DFT results

TASK on r2SCAN geometries run on Tl-doped Si3Ge (P-4m2, 1.04% of Si sites substituted, 3.8×10²⁰ cm⁻³), ordered alloy, periodic array of neutral dopants, site beside 2 Si and 2 Ge, at the undoped r2SCAN lattice, site symmetry mm2, no spin-orbit coupling (remark: the same calculation in HSE06 missed its lab check; another form is close in energy, and other methods may prefer it) finished: optical effective mass (undoped host with as many holes in rigid bands) = 0.295 m_e, unscreened plasma energy (undoped host with as many holes in rigid bands) = 1.33 eV
r2SCAN meta-GGA run on GaP (F-43m) with S replacing 1.56% of the P atoms (3.9×10²⁰ cm⁻³), periodic array of neutral dopants, at the undoped r2SCAN lattice, no spin-orbit coupling (remark: the same calculation in HSE06 missed its lab check) finished: optical effective mass (undoped host with as many electrons in rigid bands) = 0.396 m_e, unscreened plasma energy (undoped host with as many electrons in rigid bands) = 1.16 eV
HSE06 on r2SCAN geometries run on Ge_Ga-doped α-Ga2O3 (R-3c) at 3.12% Ga-site occupancy (1.3×10^21 cm^-3), periodic array of neutral dopants, at the undoped r2SCAN lattice, no spin-orbit coupling (remark: this method missed its lab check) finished: optical effective mass (undoped host with as many electrons in rigid bands) = 0.422 m_e, unscreened plasma energy (undoped host with as many electrons in rigid bands) = 2.06 eV
TASK on r2SCAN geometries run on GaP (F-43m) with Si replacing 1.56% of the Ga atoms (3.9×10²⁰ cm⁻³), periodic array of neutral dopants, at the undoped r2SCAN lattice, no spin-orbit coupling (remark: the same calculation in HSE06 missed its lab check) finished: optical effective mass (undoped host with as many electrons in rigid bands) = 0.356 m_e, unscreened plasma energy (undoped host with as many electrons in rigid bands) = 1.22 eV